Computed values

cesium beryllium actinium fluoride CsBe2AcF8 (R-3, rhombohedral) by r2SCAN => ⟨q_Bader⟩(Cs) 0.94 e, ⟨q_Bader⟩(Be) 1.78 e, ⟨q_Bader⟩(Ac) 2.53 e, ⟨q_Bader⟩(F) -0.88 e